| Formula | Space group | System | expt. | Theory | Remark | Result |
|---|---|---|---|---|---|---|
| HfMoP2 | Imm2 | (010) surface, 5.1 Å film | - | PBE | - | average nearest-neighbor distance ⟨d_NN⟩ 2.447 Å; vertical distance between the film's topmost and bottommost nuclei 3.468 Å; minimum interatomic distance 2.397 Å |
| SnCSi6 | Pm | - | - | MACE-MPA-0 (machine-learned potential) | - | formation energy 0.18 eV/atom |
| Hf4Co7Ge6 | Im-3m | Ti substituting for Hf, 12.5% Ti | - | PBEsol | - | DOS within ~0.4 eV of E_F 0.472 states/eV per atom |
| Lu2YN3 | Immm, #71 | neutral N vacancy (VN) (site 1 of 2), 30-atom simulation cell, with respect to the elemental phases | - | PET-MAD-S 1.6 (machine-learned potential) | - | E_form 4.90 eV |
| fcc Pd | - | - | - | PBE | doubtful: the average over energy may be far from the value at the Fermi level itself, and can even change the other way | DOS within ~0.4 eV of E_F 1.670 states/eV per atom |
| CoPt | - | (001)-oriented slab, t_film ≈ 9 Å, surface ∥ parent {10-10}_hex, Si replacing the outermost Pt | - | PW91 | - | DOS within ~0.2 eV of E_F 1.091 states/eV per atom; electron spin polarization in an energy window around E_F -39.33 %; largest atomic spin magnetic moment 1.192 Bohr magnetons |
| Ti4N4Cl3Br | Fmm2, #42 | two-dimensional structure, layer count 2 | - | LDA | doubtful | electron affinity χ 6.41 eV |
| TaW6 (010) | Fmmm, #69 | 4.5 Å thick layer | - | PBEsol | - | γ_surf 3.35 J/m² |
| Nb2WMo3S6Se6 | P-62m, #189 | - | - | rev-vdW-DF2 | - | ΔH_mix relative to WMoS2Se2 (P-6m2) and NbMoS2Se2 (P-6m2) -4.475 meV/atom |
| YF3 | P-3m1 | (10-10) surface, 6.8 Å film | - | PBE0@PBE | - | electron affinity χ 1.01 eV |
| tetragonal Fe2B | - | neutral B vacancy (VB), 24-atom supercell, B-rich conditions | - | r2SCAN | - | E_form 1.69 eV |
| MgZnO2 (10-10) | R-3m, #166 | 4.3 Å thick layer | - | PBE0@PBE | - | electron affinity χ 2.62 eV |
| CoCuSi4 (11-20) | R-3m, #166 | 3.8 Å thick layer | - | PBE | doubtful | DOS within ~0.2 eV of E_F 0.386 states/eV per atom |
| Ga2AlN2P | Cm, #8 | As on the P site (AsP) (site 1 of 2), substituted fraction x = 1/6 | - | PET-OMat-S (machine-learned potential) | - | substitution energy 0.75 eV |
| cubic BAs (110) | - | 11.8 Å thick layer | - | PBE+D3(BJ) | - | ionization energy 5.05 eV |
| Sn3Si (11-20) | P3m1, #156 | 6.6 Å slab, dangling bonds saturated with H | - | PBE | - | ionization energy 5.08 eV |
| RuIr | P4/mmm, #123 | neutral Ru vacancy (VRu), cell size N_atoms = 32 | - | PBE | - | DOS within ~0.4 eV of E_F 1.016 states/eV per atom |
| Ti5Sn3 | P6_3/mcm, #193 | neutral Sn vacancy (VSn), cell size N_atoms = 32 | - | PBEsol | - | average nearest-neighbor outward relaxation at the defect site -0.059 Å; maximum host-atom displacement Δr_max 0.446 Å |
| W4TeS7 | - | two-dimensional structure | - | PBEsol | doubtful | ionization energy 5.57 eV |
| NbWMo2S8 | P1, #1 | neutral S vacancy (VS) (site 3 of 8), cell size N_atoms = 24 | - | LDA | - | DOS within ~0.4 eV of E_F 0.312 states/eV per atom |
| NaSbO2 (110) | C2/c, #15 | 9.2 Å thick layer | - | HSE06@PBE | - | calculated band gap 2.81 eV |
| Cd3S2Se | Cm, #8 | Te on the Se site (TeSe) (site 1 of 2), substituted fraction x = 1/6 | - | PBEsol | - | calculated largest gap near E_F 0.721 eV; calculated ε(lowest unoccupied) − ε(highest occupied) 0.721 eV |
| anatase TiO2 (110) | - | 5.4 Å thick layer | TiO2 (anatase, I41/amd): ionisation energy = 7.3 eV (valence band maximum relative to vacuum) | WC | - | ionization energy 7.27 eV |
| 3R-MoSe2 | - | two-dimensional structure, layer count 4 | - | optB86b-vdW | doubtful | electron affinity χ 4.14 eV |
| Al2In2PAs2Sb | Pmm2, #25 | - | - | revTPSS | - | mean atomic volume 26.4 A^3/atom |
| Sc2In | P63/mmc | (10-10) surface, 17.3 Å film | - | PBEsol | - | average nearest-neighbor distance ⟨d_NN⟩ 2.934 Å; vertical distance between the film's topmost and bottommost nuclei 15.84 Å; minimum interatomic distance 2.816 Å |
| orthorhombic PdSe2 | - | neutral Li interstitial (Li_i), 24-atom supercell, Se-rich conditions | - | rVV10 | - | E_form -0.23 eV |
| KCaCO3F (11-20) | P-6m2, #187 | 12.9 Å thick layer | - | HSE06@PBE | - | ionization energy 7.11 eV |
| Ge3Si3N8 | C2, #5 | neutral N vacancy (VN) (site 4 of 4), cell size N_atoms = 28 | - | r2SCAN+D3(BJ) | - | total spin magnetic moment of the cell 1 Bohr magnetons; largest atomic spin magnetic moment 0.238 Bohr magnetons |
| NiSiAs | F-43m | (110) surface, 3.9 Å film | - | r2SCAN | - | calculated band gap 0.00 eV |
| WP2 | Cmc21 | neutral P vacancy (5-fold site), 36-atom cell | - | r2SCAN | - | DOS within ~0.4 eV of E_F 0.301 states/eV per atom |
| Sn4Si4C5Ge3 | Pm, #6 | - | - | PBEsol | - | DOS within ~0.4 eV of E_F 0.160 states/eV per atom |